DFT results

o-Hf₀.₅Zr₀.₅O₂ layer with TiN(111) contacts on both sides and a surplus of 5.6 O atoms per nm², Ti atom (bonded to 3 N at 2.07 to 2.10 Å and 2 O at 2.15 to 2.37 Å; 2.1 Å from the defect's centre; in the electrode's outer plane that the polarization points away from) at an O vacancy (1.3 Å outside the electrode's outer plane that the polarization points away from) in a stack / DFT (r2SCAN) (remark: one small model of the interface; the oxide has a head-to-head domain wall) / topological (Bader) charge of Ti in the ground state: 1.42 e
amorphous mixed oxide of indium, gallium and zinc in the atomic proportions 1:4:1, Ga atom (bonded to 4 O; 2.68 Å from the defect) at an O vacancy holding one H (charge +1; as H on metal; the missing O was bonded to 1 In and 2 Ga; nearest metals Zn at 2.0 Å, In at 2.3 Å, Ga at 2.7 Å, Ga at 3.1 Å and Ga at 3.4 Å) / HSE06 on r²SCAN geometries (remark: such values missed their lab check; a learned potential made the glass; includes a lasting rearrangement of the glass) / C_Q(⁷¹Ga): 19.8 MHz
amorphous InGaZnO4 of low density (5.53 g/cm³), O atom (bonded to 1 In, 2 Ga and 1 Zn; 3.96 Å from the defect) at interstitial H (charge -1; as a hydroxyl; nearest metals Ga at 2.4 Å, Zn at 2.5 Å, Zn at 2.5 Å, Zn at 2.9 Å and Ga at 3.1 Å) / HSE06 on r²SCAN geometries (remark: such values missed their lab check; a learned potential made the glass; it may ionize in a larger cell; metals trap two of the electrons, and in HSE06 such forms are almost never as stable as charge +1; includes a lasting rearrangement of the glass) / C_Q(¹⁷O): 2.69 MHz
gas-phase dissociation Ru(CO)4(SMe2) → Ru(CO)4 + Me2S / ωB97M-V//ωB97X-D3(BJ) (remark: not checked against measurements) / energy required to break the bond at T = 0 K: 1.06 eV
H₂S on Cl-functionalized α-cristobalite SiO₂(101) (4.9 Cl per nm²), molecular adsorbate, areal density 0.61 nm⁻² / r²SCAN+rVV10 / adsorption-induced deformation energy of the surface: 0.02 eV / E(adsorbate in adsorbed geometry) − E(relaxed free adsorbate): 0.00 eV / adsorbate-slab interaction energy, excluding deformation energies: -0.24 eV / E_ads,nl (nonlocal dispersion part of the adsorption energy): -0.14 eV / change in zero-point energy upon adsorption: 0.05 eV / highest harmonic wavenumber of the adsorbate: 2712 cm-1
gaseous InO2, name: indium dioxide / PBE0-D3(BJ)//ωB97X-D3(BJ) (remark: not checked against measurements) / vertical ionization potential: 9.66 eV / E(neutral) − E(anion) with both at the neutral equilibrium geometry: 3.25 eV / EA_adiab: 3.39 eV / negative-ion vertical detachment energy: 3.40 eV
clean (1̄11)-oriented monoclinic HfO₂ surface, surface O atom (bonded to 2 Hf, and to Si of the adsorbate; 0.1 Å above the adsorbate-free surface's top heavy atom) beside reacted trisilylamine (split into SiH3 (on O) and H6NSi2 (on Hf)), surface coverage 0.76 nm⁻² / r²SCAN on r²SCAN+rVV10 geometries (remark: other products may be lower) / Q_Bader of O (ground state): -1.51 e / QTAIM charge of O in the presence of the core hole, including the hole's charge: -0.89 e
Si (silicon) (Fd3̄m), ordered substitutional alloy with Ti occupying 1/16 of the Si sites, cell formula Si₁₅Ti, SG F4̄3m, charge 0, shear plane (111), shear direction [112̄], other σ_ij = 0 / DFT (r2SCAN) / ε_⊥ (normal to the slip plane) at shear strain γ = 19.2%: 0.0 % / ε_⊥ (normal to the slip plane) at shear strain γ = 20.1%: 0.0 % / ε_⊥ (normal to the slip plane) at shear strain γ = 20.6%: 0.0 %
adsorbate-free Ru(0001), surface Ru atom (bonded to H and 9 Ru; level with the adsorbate-free surface's top heavy atom; one of 3 alike) beside reacted W(NtBu)2(NMe2)2 (split into C10H24N3W (on Ru) and C2H6N (on Ru)), surface coverage 0.63 nm⁻² / r²SCAN ΔSCF on r²SCAN+rVV10 geometries (remark: its lab check passed, but had no case like this; other products may be lower) / Ru 3d5/2 core-level binding energy relative to E_F (calibrated against one experimental peak): 279.64 eV / Ru 3d5/2 CLS relative to the substrate component: -0.35 eV / initial-state term of ΔE_B(Ru 3d5/2) relative to the substrate line: -0.30 eV / final-state contribution to the Ru 3d5/2 core-level shift relative to the substrate peak: -0.05 eV
Ce-doped polar orthorhombic HfO₂ (Pca2₁) with Ce on 12.5% of cation sites, zero external stress, one special quasi-random Hf₂₈Ce₄O₆₄ cell, domain-wall-free switching with interchange of the spacer and polar layers / HSE06 on r²SCAN+rVV10 geometries (remark: not checked against measurements; may be too low, as this method's own top may lie elsewhere; another path to the same state is lower) / activation barrier for ferroelectric switching: 37.6 meV per formula unit
clean GaAs(001)-c(4×4)β, strained by +3.0% in its plane, reaction 2 As (top layer) → As2(g) + a dimer vacancy (desorption of a group V dimer) at the two atoms of one dimer (bare As and bare As), the dimer is the middle one of its block, 1.35 nm² cell / HSE06-D3(BJ)//r²SCAN+rVV10 (remark: not checked against measurements; for the first to leave a perfect terrace; no saddle was found) / forward reaction barrier, E_a,fwd: 4.95 eV
SrZnSi (P6₃/mmc), geometry optimized at the r²SCAN level / PBEsol + Boltzmann transport with a constant relaxation time (remark: the same calculation in r2SCAN missed its lab check on Hall coefficients for a constant mean free path; the mean Hall coefficient's sign depends on the scattering that is assumed; may not be converged; so anisotropic that a polycrystal's value can lie far from the mean) / 295 K ordinary Hall coeff. (low field, B along a, − for electrons, + for holes): 10.9 ×10⁻¹⁰ m³/C / normal Hall coefficient at 295 K in a weak magnetic field parallel to c (negative for n-type conduction): 53.6 ×10⁻¹⁰ m³/C / direction-averaged initial slope dρ_H/dB of the ordinary Hall resistivity at 295 K (negative if electron-like): 25.1 ×10⁻¹⁰ m³/C
AlN (aluminum nitride), C at the Al position, charge state 0, 1 unpaired spin, C displaced from the lattice site, defect density 1e20 cm⁻³, directional average / PBEsol (partly with r²SCAN force constants) + T-matrix and Boltzmann transport (remark: the same calculation in r2SCAN missed its lab check; leaves out scattering by the defect's spin or reorientation) / phononic thermal conductivity k_ph at 200 K: 277 W/(m·K) / phononic thermal conductivity k_ph at 400 K: 131 W/(m·K) / phononic thermal conductivity k_ph at 600 K: 88.8 W/(m·K)
Na single atom + V_Se(top) + V_Se(bottom), nearest pair, in free-standing 1T-PtSe₂ monolayer / rev-vdW-DF2 on r²SCAN+rVV10 geometries (remark: not checked against measurements) / out-of-plane migration barrier through the layer from the landing site: 1.70 eV
Sn_In near the a-HfO₂/a-In₃GaZn₂O₈ interface, z = 3.1 Å into amorphous In₃GaZn₂O₈, with z = 0 at interface 1 / HISS (remark: one site in one model; shallow levels aren't counted) / thermodynamically stable charge state for all Fermi levels in the gap of amorphous In₃GaZn₂O₈: 1 e
octafluorocyclobutane adsorbed on hydroxylated α-Al2O3(0001), with 15.3 bridging OH per nm², coverage 0.73 per nm², intact / r²SCAN+rVV10 (remark: not checked against measurements) / ΔE_ads (negative means binding): -0.46 eV
ZnF₂(110) slab, reaction ZnH* + F* + H2(g) → ZnH2* + HF(g) at a top Zn atom (originally bonded to 5 F), lateral cell area of 1.65 nm² / HSE06-D3(BJ)//r²SCAN+rVV10 (remark: not checked against measurements; a state may be metastable) / reaction energy for uptake of the ligand: 1.24 eV
OH-terminated 4H-SiC(0001) (one OH per surface Si atom), surface O atom (bonded to Si; accepting 2 H bonds from O; level with the adsorbate-free surface's top heavy atom) beside reacted 1,3-dimethylimidazol-2-ylidene (turned into C5H9N2 (with H from the slab, with no bond to the surface)), surface coverage 1.02 nm⁻² / r²SCAN+rVV10 (remark: an idealized termination; other products may be lower) / O–Si bond length: 1.60 Å / shortest d(H···A) of the accepted O–H···A hydrogen bonds: 1.74 Å
amorphous In-Ga oxide (In:Ga = 1:2), In atom (neighbours O at 2.09, 2.12, 2.17, 2.22 and 2.31 Å; nearest metal Ga at 3.18 Å; 4.7 Å from the defect) at an O vacancy (charge +1; the missing O was bonded to 3 Ga; nearest metals Ga at 2.0 Å, Ga at 2.1 Å, Ga at 2.4 Å, Ga at 2.8 Å and Ga at 3.3 Å) / DFT (r2SCAN) (remark: not checked against measurements; a learned potential made the glass; this method's Ga and In couplings were 30 to 70% too small in two measured radicals; the isotropic part lacks core polarization; this form is never the stable one in HSE06) / isotropic hyperfine constant A_iso of ¹¹⁵In: 137 MHz / ¹¹⁵In hyperfine interaction along the principal axis of weakest coupling: 136 MHz / principal value of A(¹¹⁵In) with the second-largest magnitude: 136 MHz / ¹¹⁵In hyperfine coupling tensor principal component (largest in magnitude): 141 MHz
gaseous nHexNH2, name: hexylamine / binary-encounter-Bethe (BEB) theory on Hartree-Fock orbitals with an ωB97M-V threshold (remark: not checked against measurements) / total electron-impact ionization cross section Q_ion(10 eV): 0.0811 Å² / total electron-impact ionization cross section Q_ion(12 eV): 0.348 Å² / total electron-impact ionization cross section Q_ion(15 eV): 1.80 Å² / total electron-impact ionization cross section Q_ion(20 eV): 5.69 Å² / total electron-impact ionization cross section Q_ion(30 eV): 11.8 Å² / total electron-impact ionization cross section Q_ion(50 eV): 17.1 Å²
reaction MoOCl₄* + SiH₃* → MoOCl₃* + SiH₃Cl* on the Si-terminated tetragonal MoSi₂(112) surface / harmonic transition-state theory on optB88-vdW//rev-vdW-DF2 (remark: the same calculation in rev-vdW-DF2 missed its lab check on barriers; the surface itself rearranges; the path may rise further; only an estimate, as no saddle converged) / common logarithm of the rate constant of the forward reaction in s⁻¹ per site, at 200 °C and unit coverages: 5.1 / common logarithm of the rate constant of the forward reaction in s⁻¹ per site, at 300 °C and unit coverages: 6.2 / common logarithm of the rate constant of the forward reaction in s⁻¹ per site, at 400 °C and unit coverages: 7.0
Ge (germanium), La on a lattice site / hybrid DFT (HSE06) / minimum La–Ge interatomic distance in charge state +1: 2.80 Å / La displacement from the ideal lattice site, charge state +1: 1.30 Å / minimum La–Ge interatomic distance in charge state -1: 2.84 Å / La displacement from the ideal lattice site, charge state -1: 1.26 Å
polar orthorhombic (Pca21) Hf0.5Zr0.5O2 with Ta on 6.25% of the cation sites and N on 3.12% of the anion sites, stress-free, one quasi-random Hf15Zr15Ta2O62N2 cell, uniform polarization reversal with the polar and spacer layers swapping roles / r²SCAN+rVV10 (remark: this method missed its lab check; another path to the same state is lower; real films switch at far lower fields) / intrinsic coercive field from the maximum slope of the switching path, forward: 15.3 MV/cm / ideal coercive field from the steepest point of the switching energy profile, backward: 13.7 MV/cm
vacant O site near the junction of HfO₂ with the (001) surface of Si, within the amorphous HfO₂ layer, 6.5 Å from its boundary with the upper (001) face of Si (interface 1), bonded neighbors of the site: 3 Hf / hybrid DFT (HSE06) (remark: one site in one model) / spin-only total magnetic moment of the supercell, charge state 0: 0.00 μB / closest Hf–Hf distance across the vacancy at charge 0: 3.18 Å
GaN (gallium nitride) (P6₃mc), substitutional Zn on the Ga site at the (112̄0) prismatic stacking fault, 1/2[11̄01] translation, in the -1 charge state / PBEsol on r²SCAN geometries (remark: not checked against measurements) / ΔE_seg (site adjacent to the fault plane, nearest position, negative = segregation favored): -0.118 eV
gas-phase reaction ZnCpCl → ZnCp + Cl / ωB97M-V//PBE0-D3(BJ) / BDE at 298 K: 428.0 kJ mol⁻¹ / Gibbs free energy of reaction at 298 K and 1 bar: 389 kJ mol⁻¹ / Gibbs free energy of reaction at 500 K and 1 bar: 360 kJ mol⁻¹ / Gibbs free energy of reaction at 700 K and 1 bar: 332 kJ mol⁻¹
reactant complex of the gas-phase oxidative addition Ir(acac) + H2O → IrH(acac)(OH), singlet; acac: acetylacetonate / ωB97X-D3(BJ) / distance between the O and H atoms whose bond is broken in the reaction: 0.97 Å / oxygen-hydrogen bond order from Mayer analysis for the bond that the reaction breaks: 0.96 / d(Ir–O) for the bond formed by the reaction: 2.15 Å / Ir-O MBO (bond formed on reaction): 0.35 / d(Ir–H) for the bond formed by the reaction: 2.53 Å / Ir-H MBO (bond formed on reaction): 0.00
FeI₃⁻(g) → FeI₂⁻(g) + I(g) / ωB97M-V//ωB97X-D3(BJ) (remark: not checked against measurements; unsure, as CCSD(T) disagrees) / E_diss at 0 K: 2.88 eV
gas-phase dissociative electron attachment e⁻ + Pd(PMe3) → Pd⁻ + PMe3 / r²SCAN-D4//ωB97X-D3(BJ) (remark: not checked against measurements) / thermodynamic threshold energy at 0 K: 1.70 eV
originally adsorbate-free β-Si₃N₄(101̄0) with 4.5 × 10¹⁴ N atoms/cm² each replaced by 3 Cl, reaction N(surface) + 3/2 Cl2(g) → 3 Cl(surface) + 1/2 N2(g), lateral cell area of 1.32 nm² / HSE06//r²SCAN+rVV10 (remark: not checked against measurements; a rebuilt layer, which a real surface needn't reach) / mean ΔE_rxn from zero up to this coverage: -5.75 eV
4-atom Cu cluster on the bare InP(110) surface, most favorable adsorption geometry found, cluster unreacted with the surface / DFT (PBEsol) (remark: the same calculation in r2SCAN+rVV10 missed its lab check; an atom lies within the surface; includes the cost of raising sunken adatoms to the surface; rests on an intact structure that is metastable against reacting with the surface) / −E_form per atom of the adsorbed cluster, relative to isolated adatoms (positive = stable): 0.52 eV
one Cr atom on a free-standing h-BN sheet, one layer thick, with a 21.8° grain boundary built from 5-7 dislocation cores with N-N bonds / rev-vdW-DF2 on r²SCAN+rVV10 geometries (remark: the same calculation in r2SCAN+rVV10 missed its lab check) / maximum binding energy over all sites, relative to the free atom (positive = bound): 1.90 eV / transition-state energy for penetration relative to the free atom: 0.79 eV / energy at the global minimum site vs. adatom on the pristine sheet: -1.65 eV / transition-state energy of through-layer migration, adatom on the pristine layer as reference: 1.03 eV